DFT results

the intermediate in the aqueous cleavage of the Y-O bond of Y(OH)2(H2O)-OSi(OH)3 (a cluster model of a silicate of Y) by F⁻, 3 further explicit waters, etchant at 1 mol/L, a path on which the metal first binds the new group; at this point: with the bond whole and a new group other than water on the metal; B3LYP-D4/C-PCM; Y-O distance (bond to the leaving group): 2.298 Å; Y-F distance (new bond): 2.140 Å; angle between the new bond and the bond to the leaving group: 177 degrees
second transition state in the aqueous cleavage of the Y-O bond of Y(OH)2(H2O)-OSi(OH)3 (a cluster model of a silicate of Y) by H2O2 (keeping its O-O bond), 3 further explicit waters, etchant at 1 mol/L, a path on which the metal first binds the new group; at this point: Y-O breaks; B3LYP-D4/C-PCM; Y-O distance (bond to the leaving group): 3.072 Å; magnitude of the imaginary frequency: 87 cm-1